Calculated properties

- Ba5Bi2OSe (space group P4/mmm), Sb substituting for Se, 1 in 4: mBEEF (remark: doubtful: it includes the strain energy of another functional's geometry) substitutional energy 2.40 eV
- CrB-type zirconium monosilicide, bismuth at the silicon position, on 1 of 12 sublattice sites: LDA (remark: doubtful: it includes the strain energy of another functional's geometry) substitutional energy 2.93 eV
- Al3 Ni2 Y1 (space group P6/mmm), gallium at the aluminum position (site 1 of 2), on 1 of 18 sublattice sites: LDA (remark: doubtful: it includes the strain energy of another functional's geometry) substitutional energy 0.07 eV
- O6 Pd1 Pt2 Sr1 (space group Cmmm), bismuth at the palladium position, on 1 of 4 sublattice sites: HSE06 (remark: doubtful: it includes the strain energy of another functional's geometry) substitutional energy 0.97 eV
- Al3 Pt1 Ru2 (space group Cmmm), cadmium at the aluminum position (14-fold site), on 1 of 12 sublattice sites: GAM (remark: doubtful: it includes the strain energy of another functional's geometry) substitutional energy 2.86 eV
- Hf1 N4 Nb2 Zr1 (space group P3m1), bismuth at the niobium position (site 1 of 2), on 1 of 8 sublattice sites: r²SCAN substitutional energy 6.53 eV
- Bi4 La2 Rh1 (space group P-4m2), lead at the bismuth position (site 2 of 3), on 1 of 16 sublattice sites: TM (remark: doubtful: it includes the strain energy of another functional's geometry) substitutional energy 0.44 eV
- Co2 Si2 Zr1 (space group I4/mmm), zinc at the zirconium position, on 1 of 5 sublattice sites: TM (remark: doubtful: it includes the strain energy of another functional's geometry) substitutional energy 4.06 eV
- Pd6SiSb2 (space group P31m), Bi substituting for Sb, 1 in 12: r²SCAN+rVV10 substitutional energy 0.54 eV
- B1 La1 Mn2 Si2 (space group P4/mmm), gallium at the silicon position, on 1 of 8 sublattice sites: HSE06 (remark: doubtful: it includes the strain energy of another functional's geometry) substitutional energy 0.09 eV
- Au2Cu3 (space group P4/m), Ni substituting for Au, 1 in 12: PBEsol substitutional energy 0.22 eV
- α-tin(II) oxide (space group P4/nmm), cobalt at the tin position, on 1 of 16 sublattice sites: r²SCAN+rVV10 substitutional energy 1.31 eV
- cubic mercury difluoride, zinc at the mercury position, on 1 of 16 sublattice sites: PBEsol substitutional energy -2.24 eV
- S1 Se2 Sn2 Te1 (space group C2/m), chlorine at the tellurium position, on 1 of 4 sublattice sites: HSE06 (remark: doubtful: it includes the strain energy of another functional's geometry) substitutional energy -0.97 eV
- As1 Ga4 N2 Sb1 (space group P-4m2), tellurium at the antimony position, on 1 of 4 sublattice sites: mBEEF (remark: doubtful: it includes the strain energy of another functional's geometry) substitutional energy -0.17 eV
- Cl7 K1 Mo2 O2 (space group C2/c), fluorine at the chlorine position (site 4 of 4), on 1 of 14 sublattice sites: HSE06 substitutional energy -1.87 eV